According to transition-state theory on r2SCAN+rVV10, the reaction Hf(NMe2)4 → C8H23HfN4* + H* (by C-H scission; Hf(NMe2)4 = tetrakis(dimethylamido)hafnium) at a full inhibitor layer of CF3COOH (bound by CF3COOH → C2O2F3* + ½ H2; 6.3 per nm²), less one molecule per cell, on bare Ru(0001) (1.57 nm² cell, gas at 10 Pa) (remark: not checked against measurements; the adsorbed precursor is ionized, so this holds only at about one per cell; with estimated vibrations) has a Arrhenius activation energy of the reaction from the adsorbed state (250 °C) of 0.66 eV, a log10 of the prefactor of the reaction from the adsorbed state in s⁻¹ (250 °C) of 8.6 and a log10 of the rate constant of the reaction from the adsorbed state in s⁻¹ (250 °C) of 2.3.